We ran PBE, unrelaxed on Mn5Au3Ga (Amm2) and found that its avg. AM spin splitting (DFT-PBE) is 0.020 eV, its largest altermagnetic band splitting calculated with PBE is 0.29 eV, its PBE current spin polarization along the optimal direction is 1 % and its maximum local magnetic moment (PBE) is 3.64 μB.
We ran PBE, unrelaxed on NaPdF4 (P21/c) and found that its avg. AM spin splitting (DFT-PBE) is 0.021 eV, its largest altermagnetic band splitting calculated with PBE is 0.10 eV and its maximum local magnetic moment (PBE) is 0.39 μB.